NaCoIO6 (space group P312) / r2SCAN meta-GGA / formation energy per atom -0.9 eV atom⁻¹
C28H26N4O8 (space group P-1) / HSE06 hybrid DFT / calculated band gap 4.2 eV